Computed values

Crystal	Symmetry	Case	Functional	Remark	Result
intermetallic V₃Co	Pm3̄n	Co-site Pt (Pt_{Co}), site fraction 1/8	DFT (r2SCAN)	-	energy of substitution -1.19 eV
PtSe	P42/m	(110) surface, 11.9 Å film	DFT-LDA	doubtful: it includes the strain energy of another functional's geometry	surface energy 1.34 J/m²
Y3Cu4Zn2	C2/m	(010) surface, 6.4 Å film	DFT (r2SCAN)	-	average nearest-neighbor distance 2.595 angstrom; separation of the film's two opposite outermost atomic planes 4.428 angstrom; minimum atomic pair distance r_min 2.442 angstrom
yttrium gallium telluride (Y₆GaTe₅)	C2/m	neutral Te vacancy defect (Vac_{Te}) (site 2 of 3), 36 atoms per supercell	DFT-LDA	-	density of electronic states g(E) within roughly 0.4 eV on either side of the Fermi level 0.482 states/eV per atom
ordered Cd₀.₆₂₅Zn₀.₃₇₅Se₀.₇₅Te₀.₂₅	R3m	Zn-site In (In_{Zn}) (site 1 of 3), site fraction 1/9	hybrid DFT (HSE06)	-	calculated HOMO-LUMO gap 0.000 eV
tin germanide (SnGe₁₁)	Pm	neutral Ge vacancy defect (Vac_{Ge}) (site 11 of 11), 24 atoms per supercell	DFT (PBEsol)	-	density of electronic states g(E) within roughly 0.4 eV on either side of the Fermi level 0.229 states/eV per atom
magnesium copper fluoride (Mg₂CuF₈)	C2/m	-	AM05+U	-	total magnetic moment per atom 0.09 μ_B/atom
MgZn7SeTe7	Pmm2	-	optPBE-vdW	-	V/N 29.7 Å3/atom
GaBNP(112̄0) slab	P3m1	4.8 Å thick	r2SCAN+D4	-	EA 4.08 eV
AlB₄N₅	I4̄	neutral O at an interstitial site (Oᵢ), relative to the pure elements, supercell of 30 atoms	DFT (r2SCAN)	-	defect formation energy 3.41 eV
intermetallic TaMnFeSn	F4̄3m	-	PET-OMat-S (machine-learned potential)	-	lowest zone-centre optic mode frequency (negative when imaginary) 153.8 cm-1
InGaAl6N8	P3m1	Si substituting for Al (site 5 of 6), 16.7% Si	DFT (PBEsol)	doubtful	total spin magnetic moment of the cell 0.228 Bohr magnetons; largest local spin magnetic moment μ_spin 0.052 Bohr magnetons
ScGeTe₃	-	Te-site Se (Se_{Te}) (next to 3 Ge and 3 Sc) in a sheet, site fraction 1/12	PET-OMAD-S (machine-learned potential)	-	energy of substitution -0.65 eV
D019 Fe3Ge	P63/mmc	(10-11) surface, 15.1 Å film	optPBE-vdW	-	density of electronic states g(E) within roughly 0.2 eV on either side of the Fermi level 0.818 states/eV per atom; spin polarization P close to the Fermi level -23.73 %; largest local spin magnetic moment μ_spin 2.381 Bohr magnetons
Ga6Al2As7Sb	Cm	-	TASK	-	calculated band gap 1.46 eV
lead fluoride (PbF₃)	Fm3̄m	(001)-oriented surface, 4.5 Å thick	r2SCAN+rVV10+SOC	-	ionisation energy 8.51 eV